Simulation summary

crystal	space group	theory	rigidity modulus [GPa]	elastic modulus [GPa]
Ag$_{3}$HgAsO$_{4}$Te	P2$_{1}$3, no. 198	r²SCAN	21	56